Simulation summary

a free-standing (011) slab of polar orthorhombic (Pca21) Hf0.5Zr0.5O2 with 8 cation layers ([001] polar axis, layer-by-layer Hf/Zr ordering, peroxide-type O adsorption on both faces (3 added O per face per 37 Å²)) was studied in PBEsol on r2SCAN+rVV10 geometries (remark: not checked against measurements; includes the effect of the field from its faces' net charge), where its slab energy in excess of the bulk crystal and free O2 at 0 K, divided by the total area of both surfaces equals 2.060 J m⁻² and its energy above the monoclinic bulk (space group P21/c), with O2 referenced to the free molecule at 0 K equals 657.6 meV per cation.